- beta-Ga2O3 (space group C2/m), Fe on Ga's site next to In on Ga's site, charge 0, spin 5/2, on the Ga site with 6 O at a mean 2.00 Å and the Ga site with 6 O at a mean 2.00 Å, about C1 symmetry: PBEsol on HSE06 geometries spin population summed over all Fe atoms 4.05 electrons, spin population summed over all Ga atoms 0.06 electrons, spin population summed over all In atoms 0.01 electrons, spin population summed over all O atoms 0.88 electrons